First-principles data

According to RPA@r²SCAN, orthorhombic SnSSe (space group No. 46) (Ima2 ordering, 57% unlike pairs) has a relative energy taking the Ima2 atomic ordering with 71% unlike-species pairs as zero of -3.677 meV per atom.